When gaseous C4H2 (name: butadiyne) is calculated with ωB97X-D3(BJ), the ZPVE is 1.040 eV, the ω_min (harmonic) is 235 cm⁻¹ and the highest harmonic frequency is 3480 cm⁻¹. When gaseous Nb(NtBu)Br2⁺ (singlet, cation of: dibromo(tert-butylimido)niobium) is calculated with ωB97X-D3(BJ), the ZPVE is 3.528 eV. When gaseous Ru(acac)3⁺ (triplet, cation of: tris(acetylacetonato)ruthenium) is calculated with ωB97X-D3(BJ), the ZPVE is 9.335 eV. We ran ωB97X-D3(BJ) on gaseous V(SH)4⁻ (triplet, anion of: tetrakis(sulfanyl)vanadium) and found that its ZPVE is 0.987 eV. When gaseous AlMe2(CH2SiMe3)⁻ (doublet, anion of: dimethyl(trimethylsilylmethyl)aluminium) is calculated with ωB97X-D3(BJ) (remark: the ion is at best metastable), the ZPVE is 5.661 eV. When gaseous AlMe2(acac)⁻ (doublet, anion of: (acetylacetonato)dimethylaluminium) is calculated with ωB97X-D3(BJ), the ZPVE is 4.947 eV. We ran ωB97X-D3(BJ) on gaseous Mo(C2Me2)(CO)4⁻ (doublet, anion of: (2-butyne)tetracarbonylmolybdenum) and found that its ZPVE is 3.197 eV. We ran ωB97X-D3(BJ) on gaseous SiMe(NH2)2 (name: diamido(methyl)silicon) and found that its ZPVE is 2.417 eV. We ran ωB97X-D3(BJ) on gaseous Se(NHMe)2⁺ (doublet, cation of: bis(methylamido)selenium) and found that its ZPVE is 2.976 eV. We ran ωB97X-D3(BJ) on gaseous MoFCl2 (name: dichlorofluoromolybdenum) and found that its ZPVE is 0.118 eV. When gaseous c-Si5H10 (name: cyclopentasilane) is calculated with ωB97X-D3(BJ), the ZPVE is 2.375 eV. We ran ωB97X-D3(BJ) on gaseous AsOBr3 (name: tribromooxoarsenic) and found that its ZPVE is 0.174 eV, its ω_min (harmonic) is 97 cm⁻¹ and its highest harmonic frequency is 1044 cm⁻¹.